{"compound": "LiTl2VCl6", "space_group": "C2/m", "method": "r2SCAN+U+rVV10 shifted to the HSE06 gap", "photon energy at which the direct absorption coefficient reaches 1 μm⁻¹ [eV]": 3.09, "computed energy difference ΔE (absorption onset minus band gap) [eV]": 0.25, "photon energy at which the direct absorption coefficient reaches 10 μm⁻¹ [eV]": 4.15, "optical absorption coefficient for vertical transitions at a wavelength of 589 nm [per μm]": 0.00, "theoretical maximum power conversion efficiency of a 0.5 μm thick solar cell from direct absorption [%]": 0.9}
{"compound": "C4H4Cl6Ga2N2", "space_group": "P2_1/c", "method": "r2SCAN+rVV10 shifted to the HSE06 gap", "photon energy at which the direct absorption coefficient reaches 1 μm⁻¹ [eV]": 4.12, "computed energy difference ΔE (absorption onset minus band gap) [eV]": 0.07, "photon energy at which the direct absorption coefficient reaches 10 μm⁻¹ [eV]": 4.43, "optical absorption coefficient for vertical transitions at a wavelength of 589 nm [per μm]": 0.00, "theoretical maximum power conversion efficiency of a 0.5 μm thick solar cell from direct absorption [%]": 0.0}